Simulation summary

crystal	space group	case	functional	remark	distance from the Pb atom to its nearest neighbour, O (charge +3) [Å]	displacement of the Pb atom from the lattice site (charge +3) [Å]	distance from the Pb atom to its nearest neighbour, O (charge 0) [Å]	displacement of the Pb atom from the lattice site (charge 0) [Å]	distance from the Pb atom to its nearest neighbour, O (charge -1) [Å]	displacement of the Pb atom from the lattice site (charge -1) [Å]
α-TeO$_2$	P4$_1$2$_1$2, no. 92	Pb incorporated on the Te sublattice	DFT (r2SCAN)	this charge state isn't settled	2.25	1.06	2.09	0.02	2.19	0.21